Relaxed structures from a DFT study of these cases:
- the reaction CoCl2(CO)* + CO(g) → CoCl2(CO)2* at a top Co atom (originally bonded to 5 O) on bare CoO(100)
- the reaction CoCl2(CO)2* + 2 H* (on O) → Co vacancy holding 2 H + CoCl2(CO)2(g) at a top Co atom (originally bonded to 5 O) on bare CoO(100)
- the reaction Co* + 2 HCl(g) + 2 CO(g) → Co vacancy holding 2 H + CoCl2(CO)2(g) at a top Co atom (originally bonded to 5 O) on bare CoO(100)
- the etch reaction CoO(s) + 2 HCl(g) + 2 CO(g) → CoCl2(CO)2(g) + H2O(g) of bulk CoO (Fm-3m)
- a top Co atom (originally bonded to 5 O) carrying 2 Cl and 1 CO (the surface has 2 H on its O atoms) on bare CoO(100)
- a top Co atom (originally bonded to 5 O) carrying 2 Cl and 2 CO (the surface has 2 H on its O atoms) on bare CoO(100)

They can include metastable forms and reference structures, such as a clean host or a free molecule. Learned potentials proposed many of the starting structures, and made any amorphous part.

A slab (C2Cl2Co64H2O66, net moment 0.7 μB), relaxed in r2SCAN+rVV10 with the first 32 atoms held:
136
Lattice="11.9444 0 0 2.9861 11.9028 0 0 0 25" pbc="T T F"
Co 1.493 1.45 6.023
Co 4.479 1.45 6.024
Co 7.465 1.45 6.023
Co 10.451 1.45 6.024
O 2.986 2.96 6
O 5.972 2.96 6
O 8.958 2.96 6
O 11.944 2.96 6
Co 1.493 4.425 6.023
Co 4.479 4.425 6.024
Co 7.465 4.425 6.024
Co 10.452 4.425 6.024
O 2.986 5.935 6
O 5.972 5.935 6
O 8.958 5.935 6
O 11.944 5.935 6
Co 4.479 7.401 6.023
Co 7.465 7.401 6.024
Co 10.451 7.401 6.024
Co 13.438 7.401 6.024
O 2.986 8.911 6
O 5.972 8.911 6
O 8.958 8.911 6
O 11.944 8.911 6
Co 4.479 10.377 6.023
Co 7.465 10.377 6.024
Co 10.451 10.377 6.023
Co 13.438 10.377 6.024
O 2.986 11.887 6
O 5.972 11.887 6
O 8.958 11.887 6
O 11.944 11.887 6
Co 2.989 0.018 8.092
Co 5.978 0.024 8.087
Co 8.964 0.026 8.088
Co 11.942 0.019 8.09
O 1.491 1.506 8.112
O 4.474 1.511 8.115
O 7.451 1.522 8.11
O 10.441 1.514 8.104
Co 2.98 3.003 8.096
Co 5.953 3.007 8.109
Co 8.946 3.002 8.092
Co 11.941 2.998 8.094
O 1.479 4.481 8.139
O 4.474 4.489 8.105
O 7.453 4.494 8.118
O 10.452 4.497 8.113
Co 2.979 5.974 8.092
Co 5.951 5.969 8.106
Co 8.957 5.974 8.097
Co 11.955 5.971 8.127
O 4.485 7.476 8.12
O 7.463 7.457 8.11
O 10.469 7.461 8.134
O 13.425 7.467 8.12
Co 2.984 8.93 8.119
Co 5.971 8.943 8.096
Co 8.979 8.943 8.091
Co 11.969 8.935 8.129
O 4.477 10.434 8.116
O 7.479 10.432 8.108
O 10.48 10.433 8.116
O 13.445 10.433 8.13
O 2.985 5.991 10.12
O 2.985 0.002 10.175
O 5.976 0.033 10.166
O 8.946 0.036 10.17
O 11.938 0.007 10.173
Co 1.481 1.503 10.205
Co 4.468 1.515 10.222
Co 7.44 1.522 10.211
Co 10.43 1.5 10.204
O 2.99 2.988 10.199
O 5.915 3.035 10.234
O 8.915 2.988 10.186
O 11.904 2.963 10.169
Co 7.43 4.49 10.228
Co 10.422 4.484 10.198
O 5.935 5.953 10.221
O 8.942 5.973 10.187
Co 7.507 7.487 10.185
O 2.999 8.941 10.229
O 6.011 8.954 10.178
O 9.016 8.966 10.175
Co 4.486 10.425 10.211
Co 7.5 10.44 10.203
Co 10.493 10.436 10.199
Co 13.445 10.415 10.243
Co 1.509 4.534 10.285
Co 4.387 4.52 10.276
O 11.947 5.981 10.279
Co 4.474 7.416 10.282
Co 13.484 7.402 10.322
Co 10.505 7.468 10.255
O 12.025 8.935 10.273
Co 6.153 6.17 12.241
O 10.419 10.55 12.219
Co 2.993 0.046 12.284
Co 11.917 0.032 12.296
Co 5.954 0.079 12.285
Co 8.948 0.075 12.313
O 1.463 1.434 12.299
O 4.466 1.474 12.283
O 7.447 1.567 12.32
O 10.398 1.551 12.301
Co 2.795 2.96 12.298
Co 6.001 3.006 12.338
Co 11.834 2.956 12.257
Co 8.888 3.052 12.294
O 1.305 4.299 12.264
O 10.299 4.481 12.262
O 7.384 4.564 12.332
Co 9.003 6.051 12.289
O 10.513 7.507 12.317
O 4.753 7.579 12.344
O 7.634 7.553 12.269
Co 3.241 8.93 12.32
Co 6.099 9.034 12.284
Co 9.064 9.019 12.313
O 4.506 10.483 12.295
O 7.506 10.466 12.29
O 13.424 10.578 12.254
O 4.374 4.25 12.441
Co 11.853 5.782 12.445
O 13.564 7.763 12.469
Co 11.942 9.071 12.491
H 4.144 4.979 13.032
H 13.661 7.172 13.231
Cl 12.134 5.832 14.772
Cl 11.679 9.482 14.842
C 9.004 7.051 15.229
O 7.907 6.717 15.255
Co 10.734 7.528 15.422
C 10.769 7.43 17.247
O 10.754 7.351 18.382

A slab (C2Cl2Co64H2O66, net moment 0.5 μB), relaxed in r2SCAN+rVV10 with the first 32 atoms held:
136
Lattice="11.9444 0 0 2.9861 11.9028 0 0 0 25" pbc="T T F"
Co 1.493 1.45 6.023
Co 4.479 1.45 6.024
Co 7.465 1.45 6.023
Co 10.451 1.45 6.024
O 2.986 2.96 6
O 5.972 2.96 6
O 8.958 2.96 6
O 11.944 2.96 6
Co 1.493 4.425 6.023
Co 4.479 4.425 6.024
Co 7.465 4.425 6.024
Co 10.452 4.425 6.024
O 2.986 5.935 6
O 5.972 5.935 6
O 8.958 5.935 6
O 11.944 5.935 6
Co 4.479 7.401 6.023
Co 7.465 7.401 6.024
Co 10.451 7.401 6.024
Co 13.438 7.401 6.024
O 2.986 8.911 6
O 5.972 8.911 6
O 8.958 8.911 6
O 11.944 8.911 6
Co 4.479 10.377 6.023
Co 7.465 10.377 6.024
Co 10.451 10.377 6.023
Co 13.438 10.377 6.024
O 2.986 11.887 6
O 5.972 11.887 6
O 8.958 11.887 6
O 11.944 11.887 6
Co 2.991 0.02 8.088
Co 5.98 0.025 8.088
Co 8.96 0.027 8.087
Co 11.943 0.021 8.086
O 1.492 1.509 8.109
O 4.478 1.512 8.115
O 7.453 1.522 8.11
O 10.44 1.513 8.103
Co 2.98 3.003 8.096
Co 5.955 3.009 8.109
Co 8.948 3.002 8.093
Co 11.942 2.999 8.094
O 1.48 4.479 8.136
O 4.474 4.488 8.104
O 7.458 4.494 8.121
O 10.452 4.495 8.114
Co 2.978 5.972 8.092
Co 5.952 5.968 8.104
Co 8.96 5.973 8.102
Co 11.954 5.97 8.126
O 4.488 7.476 8.12
O 7.468 7.462 8.113
O 10.46 7.463 8.138
O 13.422 7.468 8.12
Co 2.984 8.928 8.111
Co 5.971 8.945 8.097
Co 8.98 8.943 8.106
Co 11.963 8.933 8.126
O 4.476 10.436 8.111
O 7.486 10.43 8.114
O 10.474 10.431 8.122
O 13.441 10.433 8.124
O 2.982 5.996 10.122
O 2.987 0.011 10.163
O 5.988 0.024 10.173
O 8.945 0.034 10.172
O 11.941 0.002 10.164
Co 1.483 1.504 10.202
Co 4.473 1.515 10.219
Co 7.442 1.522 10.211
Co 10.435 1.5 10.199
O 2.99 2.991 10.201
O 5.921 3.031 10.233
O 8.92 2.986 10.192
O 11.908 2.964 10.172
Co 7.435 4.488 10.23
Co 10.423 4.481 10.206
O 5.932 5.945 10.211
O 8.953 5.972 10.202
Co 7.507 7.49 10.176
O 2.994 8.937 10.216
O 5.997 8.971 10.178
O 9.02 8.969 10.227
Co 4.492 10.427 10.202
Co 7.499 10.437 10.206
Co 10.491 10.427 10.205
Co 13.439 10.413 10.219
Co 1.508 4.531 10.29
Co 4.386 4.518 10.274
O 11.948 5.973 10.267
Co 4.47 7.412 10.274
Co 13.474 7.405 10.318
Co 10.503 7.464 10.268
O 12.011 8.938 10.267
Co 6.141 6.14 12.232
O 7.622 7.504 12.236
O 10.464 10.501 12.227
O 13.432 10.544 12.217
Co 2.996 0.04 12.274
Co 11.923 0.02 12.283
Co 5.954 0.062 12.283
Co 8.966 0.077 12.303
O 1.469 1.428 12.297
O 4.472 1.475 12.278
O 7.445 1.541 12.322
O 10.413 1.539 12.296
Co 11.839 2.948 12.259
Co 2.799 2.955 12.299
Co 5.998 2.991 12.338
Co 8.887 3.041 12.297
O 1.304 4.298 12.281
O 7.383 4.54 12.334
O 10.298 4.477 12.281
Co 9.009 6.049 12.31
O 10.61 7.483 12.338
Co 3.244 8.934 12.28
Co 6.121 9 12.308
O 4.505 10.476 12.268
O 7.484 10.486 12.26
O 4.374 4.253 12.438
O 4.769 7.569 12.352
Co 9.022 9.01 12.439
Co 11.859 5.767 12.452
O 13.554 7.807 12.47
Co 11.915 9.075 12.497
H 4.134 4.98 13.029
H 13.637 7.203 13.224
C 11.87 9.797 14.469
O 12.106 10.904 14.741
Cl 12.153 6.098 14.758
Cl 8.945 8.681 14.787
Co 11.173 8.178 14.924
C 11.521 8.478 16.676
O 11.748 8.698 17.77

A slab (C2Cl2Co64H2O66, net moment 1.8 μB), relaxed in r2SCAN+rVV10 with the first 32 atoms held:
136
Lattice="11.9444 0 0 2.9861 11.9028 0 0 0 25" pbc="T T F"
Co 1.493 1.45 6.023
Co 4.479 1.45 6.024
Co 7.465 1.45 6.023
Co 10.451 1.45 6.024
O 2.986 2.96 6
O 5.972 2.96 6
O 8.958 2.96 6
O 11.944 2.96 6
Co 1.493 4.425 6.023
Co 4.479 4.425 6.024
Co 7.465 4.425 6.024
Co 10.452 4.425 6.024
O 2.986 5.935 6
O 5.972 5.935 6
O 8.958 5.935 6
O 11.944 5.935 6
Co 4.479 7.401 6.023
Co 7.465 7.401 6.024
Co 10.451 7.401 6.024
Co 13.438 7.401 6.024
O 2.986 8.911 6
O 5.972 8.911 6
O 8.958 8.911 6
O 11.944 8.911 6
Co 4.479 10.377 6.023
Co 7.465 10.377 6.024
Co 10.451 10.377 6.023
Co 13.438 10.377 6.024
O 2.986 11.887 6
O 5.972 11.887 6
O 8.958 11.887 6
O 11.944 11.887 6
Co 2.984 0.019 8.094
Co 5.969 0.016 8.088
Co 8.964 0.018 8.092
Co 11.947 0.021 8.101
O 1.499 1.51 8.12
O 4.476 1.511 8.112
O 7.465 1.508 8.103
O 10.456 1.506 8.108
Co 2.987 3.006 8.099
Co 5.966 2.999 8.094
Co 8.957 2.995 8.089
Co 11.949 3 8.095
O 1.487 4.485 8.132
O 4.482 4.49 8.118
O 7.457 4.491 8.11
O 10.451 4.489 8.104
Co 2.989 5.976 8.091
Co 5.955 5.975 8.108
Co 8.958 5.975 8.091
Co 11.957 5.973 8.107
O 4.471 7.487 8.115
O 7.456 7.456 8.114
O 10.463 7.463 8.114
O 13.448 7.485 8.118
Co 2.988 8.942 8.133
Co 5.961 8.938 8.111
Co 8.958 8.939 8.09
Co 11.958 8.941 8.125
O 4.462 10.432 8.134
O 7.454 10.431 8.11
O 10.465 10.433 8.111
O 13.453 10.429 8.141
O 2.993 5.985 10.108
O 0.006 0.02 10.203
O 2.999 0.021 10.181
O 5.96 0.03 10.168
O 8.952 0.041 10.182
Co 1.51 1.522 10.224
Co 4.478 1.517 10.22
Co 7.459 1.502 10.203
Co 10.45 1.506 10.207
O 3.009 2.984 10.205
O 5.984 2.984 10.179
O 8.957 2.976 10.178
O 11.938 2.984 10.176
Co 7.469 4.475 10.204
Co 10.45 4.481 10.199
O 8.958 5.947 10.168
O 5.959 5.992 10.202
O 11.942 5.995 10.192
Co 7.46 7.449 10.223
Co 10.47 7.464 10.225
O 5.946 8.929 10.217
O 8.956 8.941 10.166
Co 4.493 10.432 10.232
Co 7.469 10.427 10.206
Co 10.456 10.426 10.192
Co 13.426 10.431 10.243
Co 1.53 4.543 10.278
Co 4.434 4.514 10.291
Co 4.447 7.414 10.289
Co 13.467 7.429 10.275
O 11.981 8.947 10.266
O 2.997 8.915 10.385
O 10.4 10.524 12.219
Co 3 0.095 12.301
Co 5.956 0.059 12.288
Co 8.937 0.08 12.309
Co 11.953 0.147 12.298
O 1.515 1.53 12.3
O 4.471 1.489 12.302
O 7.473 1.534 12.301
O 10.437 1.57 12.309
Co 6.003 2.953 12.291
Co 8.964 3.046 12.299
Co 11.92 2.992 12.284
Co 2.992 3.151 12.306
O 4.633 4.337 12.331
O 1.373 4.361 12.291
O 7.527 4.488 12.308
O 10.405 4.503 12.298
Co 6.009 5.811 12.306
Co 11.919 5.834 12.32
Co 8.967 6.038 12.275
O 7.541 7.496 12.277
O 10.418 7.48 12.279
Co 6.102 9.03 12.311
Co 8.986 8.975 12.287
O 4.553 10.536 12.304
O 7.494 10.465 12.295
O 13.405 10.59 12.3
O 4.826 7.445 12.406
O 13.172 7.448 12.368
Co 2.979 9.324 12.404
Co 11.807 9.029 12.46
H 1.916 7.235 13.011
H 4.231 7.35 13.163
Cl 3.113 8.568 14.645
Cl 11.466 9.421 14.843
O 12.174 5.192 15.173
C 12.553 6.268 15.279
Co 13.004 7.999 15.559
C 13.3 7.93 17.353
O 13.462 7.839 18.477

A slab (C2Cl2Co64H2O66, net moment 2.8 μB), relaxed in r2SCAN+rVV10 with the first 32 atoms held:
136
Lattice="11.9444 0 0 2.9861 11.9028 0 0 0 25" pbc="T T F"
Co 1.493 1.45 6.023
Co 4.479 1.45 6.024
Co 7.465 1.45 6.023
Co 10.451 1.45 6.024
O 2.986 2.96 6
O 5.972 2.96 6
O 8.958 2.96 6
O 11.944 2.96 6
Co 1.493 4.425 6.023
Co 4.479 4.425 6.024
Co 7.465 4.425 6.024
Co 10.452 4.425 6.024
O 2.986 5.935 6
O 5.972 5.935 6
O 8.958 5.935 6
O 11.944 5.935 6
Co 4.479 7.401 6.023
Co 7.465 7.401 6.024
Co 10.451 7.401 6.024
Co 13.438 7.401 6.024
O 2.986 8.911 6
O 5.972 8.911 6
O 8.958 8.911 6
O 11.944 8.911 6
Co 4.479 10.377 6.023
Co 7.465 10.377 6.024
Co 10.451 10.377 6.023
Co 13.438 10.377 6.024
O 2.986 11.887 6
O 5.972 11.887 6
O 8.958 11.887 6
O 11.944 11.887 6
Co 2.981 0.017 8.101
Co 5.962 0.023 8.095
Co 8.951 0.025 8.088
Co 11.947 0.02 8.095
O 1.495 1.516 8.126
O 4.464 1.518 8.129
O 7.45 1.523 8.111
O 10.451 1.518 8.109
Co 2.984 2.999 8.122
Co 5.962 3.003 8.111
Co 8.958 3 8.094
Co 11.948 2.999 8.108
O 1.503 4.474 8.142
O 4.477 4.472 8.122
O 7.465 4.491 8.115
O 10.469 4.494 8.119
Co 2.986 5.972 8.093
Co 5.962 5.964 8.108
Co 8.964 5.973 8.088
Co 11.968 5.978 8.11
O 4.482 7.461 8.109
O 7.456 7.46 8.111
O 10.457 7.46 8.108
O 13.44 7.475 8.12
Co 2.992 8.938 8.103
Co 5.962 8.936 8.111
Co 8.96 8.947 8.088
Co 11.953 8.948 8.092
O 4.481 10.432 8.119
O 7.455 10.433 8.115
O 10.445 10.443 8.1
O 13.447 10.442 8.104
O 3.007 5.969 10.128
O 2.974 0 10.201
O 5.958 0.033 10.192
O 8.927 0.031 10.172
Co 1.471 1.512 10.224
Co 4.466 1.52 10.232
Co 7.45 1.522 10.208
Co 10.444 1.512 10.204
O 5.953 3.05 10.23
O 8.95 2.991 10.182
O 11.94 2.998 10.205
Co 7.484 4.482 10.224
Co 10.494 4.492 10.217
O 5.968 5.976 10.217
O 8.979 5.969 10.157
O 11.978 6.002 10.206
Co 7.489 7.467 10.203
Co 10.488 7.463 10.205
O 3.019 8.919 10.207
O 5.954 8.907 10.23
O 8.961 8.959 10.174
O 11.95 8.974 10.161
Co 4.471 10.421 10.226
Co 7.458 10.429 10.212
Co 10.443 10.445 10.2
Co 13.411 10.451 10.189
O 14.911 11.901 10.187
O 2.989 3.004 10.301
Co 1.516 4.514 10.289
Co 4.43 4.518 10.28
Co 4.448 7.399 10.273
Co 13.476 7.423 10.289
O 10.476 4.589 12.229
O 10.485 7.498 12.241
Co 2.814 9.077 12.234
Co 2.955 0.02 12.294
Co 5.952 0.042 12.303
Co 8.922 0.096 12.294
Co 11.898 0.054 12.304
O 1.451 1.408 12.281
O 4.467 1.482 12.311
O 7.451 1.508 12.32
O 10.389 1.543 12.277
Co 6.041 2.899 12.322
Co 9.049 3.082 12.295
O 1.351 4.373 12.285
O 7.603 4.493 12.295
Co 6.258 6.004 12.287
Co 9.067 6.03 12.283
O 7.585 7.506 12.292
O 13.351 7.684 12.302
Co 9.002 8.98 12.29
Co 11.894 9.031 12.289
Co 6.021 9.072 12.32
O 4.413 10.407 12.318
O 7.461 10.462 12.315
O 10.418 10.469 12.299
O 13.369 10.568 12.294
Co 2.878 2.861 12.416
Co 11.887 2.945 12.449
O 4.839 4.508 12.392
Co 12.112 5.999 12.407
O 4.778 7.484 12.431
H 4.26 4.614 13.166
H 4.184 7.289 13.17
Co 1.311 4.955 14.408
C 11.846 6.006 14.588
Cl 3.084 3.472 14.691
Cl 11.784 3.197 14.803
C 2.387 6.247 14.755
O 3.15 7.094 14.946
O 10.988 6.591 15.096

A slab (C2Cl2Co64H2O66, net moment 3.6 μB), relaxed in r2SCAN+rVV10 with the first 32 atoms held:
136
Lattice="11.9444 0 0 2.9861 11.9028 0 0 0 25" pbc="T T F"
Co 1.493 1.45 6.023
Co 4.479 1.45 6.024
Co 7.465 1.45 6.023
Co 10.451 1.45 6.024
O 2.986 2.96 6
O 5.972 2.96 6
O 8.958 2.96 6
O 11.944 2.96 6
Co 1.493 4.425 6.023
Co 4.479 4.425 6.024
Co 7.465 4.425 6.024
Co 10.452 4.425 6.024
O 2.986 5.935 6
O 5.972 5.935 6
O 8.958 5.935 6
O 11.944 5.935 6
Co 4.479 7.401 6.023
Co 7.465 7.401 6.024
Co 10.451 7.401 6.024
Co 13.438 7.401 6.024
O 2.986 8.911 6
O 5.972 8.911 6
O 8.958 8.911 6
O 11.944 8.911 6
Co 4.479 10.377 6.023
Co 7.465 10.377 6.024
Co 10.451 10.377 6.023
Co 13.438 10.377 6.024
O 2.986 11.887 6
O 5.972 11.887 6
O 8.958 11.887 6
O 11.944 11.887 6
Co 2.997 0.024 8.095
Co 5.98 0.023 8.096
Co 8.961 0.017 8.098
Co 11.943 0.018 8.092
O 1.503 1.515 8.119
O 4.484 1.519 8.121
O 7.458 1.516 8.121
O 10.443 1.504 8.107
Co 2.989 3.002 8.116
Co 5.959 3.007 8.116
Co 8.947 2.998 8.095
Co 11.935 2.996 8.097
O 1.482 4.475 8.13
O 4.469 4.484 8.114
O 7.442 4.493 8.122
O 10.437 4.493 8.107
Co 2.988 5.974 8.086
Co 5.952 5.97 8.113
Co 8.951 5.971 8.095
Co 11.948 5.967 8.109
O 4.492 7.477 8.122
O 7.466 7.455 8.114
O 10.461 7.461 8.116
O 13.441 7.463 8.105
Co 2.989 8.941 8.102
Co 5.977 8.947 8.095
Co 8.967 8.944 8.094
Co 11.958 8.938 8.111
O 4.48 10.445 8.111
O 7.48 10.441 8.105
O 10.464 10.436 8.116
O 13.439 10.433 8.114
O 2.989 5.979 10.11
O 3.015 0.033 10.183
O 5.994 0.021 10.194
O 8.965 0.013 10.202
O 11.939 0.001 10.174
Co 1.477 1.524 10.201
Co 4.49 1.529 10.229
Co 7.456 1.516 10.221
Co 10.45 1.503 10.209
O 5.932 3.035 10.246
O 8.936 2.975 10.185
O 11.903 2.99 10.173
Co 1.519 4.513 10.246
Co 7.446 4.486 10.237
Co 10.443 4.477 10.208
O 5.95 5.97 10.224
O 8.948 5.967 10.179
O 11.936 5.995 10.21
Co 7.469 7.463 10.212
Co 10.467 7.453 10.231
O 2.979 8.932 10.201
O 8.984 8.948 10.186
O 11.99 8.926 10.221
O 6.01 8.965 10.166
Co 4.506 10.443 10.197
Co 7.492 10.444 10.209
Co 10.475 10.426 10.217
Co 13.446 10.416 10.23
O 3.006 3.004 10.268
Co 4.41 4.53 10.293
Co 4.458 7.431 10.277
Co 13.481 7.395 10.253
O 1.427 1.457 12.231
O 1.365 4.343 12.231
Co 11.928 0.038 12.292
Co 3.001 0.083 12.291
Co 5.979 0.066 12.302
Co 8.977 0.059 12.304
O 4.508 1.518 12.294
O 7.472 1.524 12.312
O 10.424 1.524 12.297
Co 8.945 3.045 12.29
O 7.479 4.508 12.307
O 10.382 4.501 12.276
Co 8.941 6.021 12.292
Co 5.955 6.158 12.31
O 7.512 7.494 12.294
O 10.432 7.489 12.286
O 4.619 7.705 12.286
Co 3.137 9.04 12.26
Co 8.986 8.981 12.298
Co 11.898 9.023 12.336
Co 6.041 9.067 12.294
O 13.48 10.436 12.322
O 4.531 10.542 12.274
O 7.517 10.47 12.309
O 10.473 10.477 12.311
Co 2.913 2.899 12.4
Co 6.05 3.013 12.374
Co 11.903 2.966 12.378
Co 11.916 5.859 12.364
O 13.266 7.501 12.351
O 4.659 4.546 12.478
H 1.894 7.146 13.077
H 4.065 4.882 13.182
Co 12.982 4.51 14.345
Cl 2.688 6.093 14.619
Cl 2.693 2.923 14.745
C 11.832 5.79 14.71
C 11.803 3.299 14.827
O 11.143 6.545 15.243
O 11.073 2.585 15.357

A slab (C2Cl2Co64H2O66, net moment 2.8 μB), relaxed in r2SCAN+rVV10 with the first 32 atoms held:
136
Lattice="11.9444 0 0 2.9861 11.9028 0 0 0 25" pbc="T T F"
Co 1.493 1.45 6.023
Co 4.479 1.45 6.024
Co 7.465 1.45 6.023
Co 10.451 1.45 6.024
O 2.986 2.96 6
O 5.972 2.96 6
O 8.958 2.96 6
O 11.944 2.96 6
Co 1.493 4.425 6.023
Co 4.479 4.425 6.024
Co 7.465 4.425 6.024
Co 10.452 4.425 6.024
O 2.986 5.935 6
O 5.972 5.935 6
O 8.958 5.935 6
O 11.944 5.935 6
Co 4.479 7.401 6.023
Co 7.465 7.401 6.024
Co 10.451 7.401 6.024
Co 13.438 7.401 6.024
O 2.986 8.911 6
O 5.972 8.911 6
O 8.958 8.911 6
O 11.944 8.911 6
Co 4.479 10.377 6.023
Co 7.465 10.377 6.024
Co 10.451 10.377 6.023
Co 13.438 10.377 6.024
O 2.986 11.887 6
O 5.972 11.887 6
O 8.958 11.887 6
O 11.944 11.887 6
Co 2.981 0.017 8.101
Co 5.963 0.023 8.095
Co 8.952 0.025 8.088
Co 11.947 0.019 8.095
O 1.497 1.516 8.127
O 4.464 1.518 8.129
O 7.451 1.524 8.11
O 10.452 1.517 8.109
Co 2.984 2.999 8.122
Co 5.962 3.003 8.111
Co 8.959 3 8.094
Co 11.949 2.999 8.107
O 1.503 4.474 8.141
O 4.477 4.472 8.125
O 7.466 4.491 8.115
O 10.469 4.494 8.119
Co 2.985 5.973 8.093
Co 5.962 5.964 8.107
Co 8.964 5.973 8.089
Co 11.968 5.978 8.11
O 4.48 7.461 8.109
O 7.455 7.46 8.11
O 10.457 7.46 8.109
O 13.44 7.474 8.121
Co 2.991 8.939 8.102
Co 5.961 8.936 8.111
Co 8.96 8.947 8.088
Co 11.953 8.948 8.092
O 4.479 10.431 8.119
O 7.456 10.433 8.115
O 10.445 10.443 8.1
O 13.445 10.443 8.105
O 3.003 5.967 10.128
O 2.975 0 10.2
O 5.959 0.034 10.191
O 8.93 0.032 10.172
Co 1.472 1.512 10.224
Co 4.468 1.52 10.233
Co 7.451 1.522 10.208
Co 10.445 1.513 10.203
O 8.952 2.99 10.181
O 11.941 2.997 10.204
O 5.954 3.051 10.226
Co 7.483 4.483 10.223
Co 10.492 4.492 10.217
O 5.965 5.975 10.213
O 8.976 5.97 10.159
O 11.976 6.002 10.207
Co 7.487 7.468 10.202
Co 10.485 7.463 10.206
O 3.016 8.919 10.207
O 5.952 8.906 10.229
O 8.96 8.959 10.174
O 11.949 8.974 10.162
Co 4.472 10.419 10.227
Co 7.458 10.429 10.211
Co 10.443 10.445 10.2
Co 13.412 10.45 10.19
O 14.912 11.9 10.187
O 2.991 3.004 10.301
Co 1.519 4.514 10.29
Co 4.431 4.517 10.274
Co 4.445 7.397 10.272
Co 13.474 7.422 10.289
O 10.472 4.588 12.231
O 10.482 7.499 12.243
Co 2.816 9.076 12.236
Co 2.957 0.019 12.294
Co 5.954 0.044 12.303
Co 8.924 0.097 12.293
Co 11.9 0.053 12.304
O 1.452 1.407 12.28
O 4.469 1.482 12.311
O 7.454 1.509 12.318
O 10.391 1.544 12.276
Co 6.042 2.902 12.321
Co 9.047 3.082 12.296
O 1.349 4.373 12.286
O 7.598 4.493 12.295
Co 6.253 6.005 12.283
Co 9.063 6.031 12.285
O 7.58 7.508 12.293
O 13.35 7.684 12.303
Co 9.001 8.982 12.29
Co 11.893 9.032 12.289
Co 6.025 9.069 12.321
O 4.415 10.405 12.317
O 7.463 10.462 12.312
O 10.42 10.469 12.298
O 13.372 10.567 12.295
Co 2.879 2.859 12.414
Co 11.886 2.945 12.448
O 4.831 4.509 12.38
Co 12.109 5.999 12.405
O 4.77 7.485 12.426
H 4.251 4.619 13.152
H 4.181 7.287 13.168
Co 1.309 4.953 14.407
C 11.845 5.998 14.6
Cl 3.084 3.476 14.689
Cl 11.786 3.192 14.802
C 2.386 6.244 14.752
O 3.149 7.09 14.942
O 10.984 6.584 15.103

A slab (C2Cl2Co64H2O66, net moment 2.3 μB), relaxed in r2SCAN+rVV10 with the first 32 atoms held:
136
Lattice="11.9444 0 0 2.9861 11.9028 0 0 0 25" pbc="T T F"
Co 1.493 1.45 6.023
Co 4.479 1.45 6.024
Co 7.465 1.45 6.023
Co 10.451 1.45 6.024
O 2.986 2.96 6
O 5.972 2.96 6
O 8.958 2.96 6
O 11.944 2.96 6
Co 1.493 4.425 6.023
Co 4.479 4.425 6.024
Co 7.465 4.425 6.024
Co 10.452 4.425 6.024
O 2.986 5.935 6
O 5.972 5.935 6
O 8.958 5.935 6
O 11.944 5.935 6
Co 4.479 7.401 6.023
Co 7.465 7.401 6.024
Co 10.451 7.401 6.024
Co 13.438 7.401 6.024
O 2.986 8.911 6
O 5.972 8.911 6
O 8.958 8.911 6
O 11.944 8.911 6
Co 4.479 10.377 6.023
Co 7.465 10.377 6.024
Co 10.451 10.377 6.023
Co 13.438 10.377 6.024
O 2.986 11.887 6
O 5.972 11.887 6
O 8.958 11.887 6
O 11.944 11.887 6
Co 2.982 0.02 8.098
Co 5.962 0.023 8.094
Co 8.951 0.025 8.085
Co 11.948 0.022 8.092
O 1.496 1.524 8.127
O 4.459 1.523 8.13
O 7.448 1.524 8.107
O 10.453 1.524 8.108
Co 2.979 3.009 8.128
Co 5.958 3.003 8.109
Co 8.955 3.001 8.09
Co 11.954 3.006 8.115
O 1.499 4.478 8.143
O 4.472 4.469 8.127
O 7.462 4.492 8.111
O 10.471 4.49 8.113
Co 2.985 5.968 8.101
Co 5.958 5.964 8.106
Co 8.963 5.974 8.083
Co 11.972 5.972 8.116
O 4.484 7.463 8.106
O 7.458 7.462 8.108
O 10.466 7.454 8.109
O 13.442 7.475 8.126
Co 2.995 8.938 8.1
Co 5.964 8.937 8.109
Co 8.964 8.943 8.09
Co 11.953 8.946 8.094
O 4.482 10.433 8.112
O 7.459 10.431 8.111
O 10.445 10.439 8.096
O 13.446 10.441 8.102
O 3.011 5.973 10.139
O 8.976 5.978 10.148
O 2.976 -0.001 10.194
O 5.96 0.032 10.187
O 8.923 0.028 10.164
O 11.925 0.001 10.178
Co 1.477 1.516 10.226
Co 4.459 1.525 10.228
Co 7.444 1.521 10.206
Co 10.44 1.511 10.193
O 8.942 2.99 10.168
O 11.955 3.015 10.223
O 5.947 3.051 10.225
Co 7.473 4.481 10.218
Co 10.468 4.489 10.205
O 5.968 5.969 10.211
O 11.979 5.971 10.231
Co 7.489 7.469 10.2
Co 10.487 7.464 10.212
O 3.031 8.929 10.196
O 5.968 8.913 10.22
O 8.971 8.958 10.176
O 11.949 8.97 10.163
Co 4.477 10.427 10.219
Co 7.464 10.431 10.207
Co 10.444 10.445 10.197
Co 13.411 10.451 10.183
O 2.977 3.023 10.324
Co 1.532 4.516 10.342
Co 4.43 4.521 10.299
Co 4.458 7.405 10.273
Co 13.484 7.423 10.283
O 10.453 4.567 12.218
Co 2.82 9.099 12.216
Co 2.955 0.017 12.289
Co 5.951 0.043 12.3
Co 8.915 0.1 12.289
Co 11.898 0.059 12.296
O 1.449 1.398 12.274
O 4.471 1.464 12.29
O 7.45 1.516 12.318
O 10.377 1.534 12.255
Co 6.021 2.892 12.32
Co 9.028 3.069 12.293
O 7.606 4.495 12.278
Co 6.272 6 12.288
Co 9.071 6.016 12.263
O 7.607 7.492 12.29
O 10.487 7.503 12.29
O 13.353 7.719 12.28
Co 9.001 8.987 12.289
Co 6.027 9.079 12.31
Co 11.895 9.056 12.295
O 4.418 10.408 12.314
O 7.466 10.458 12.311
O 10.419 10.478 12.306
O 13.37 10.583 12.286
Co 11.855 2.952 12.392
O 4.859 4.517 12.42
Co 12.034 6.068 12.354
O 4.816 7.486 12.406
Co 2.875 2.835 12.481
O 1.369 4.368 12.454
H 4.205 7.29 13.128
H 4.3 4.562 13.217
Co 13.113 4.883 14.36
C 2.262 6.18 14.396
O 3.056 6.993 14.598
Cl 11.709 3.115 14.74
Cl 3.219 3.338 14.72
C 12.372 5.53 15.765
O 11.833 5.99 16.665
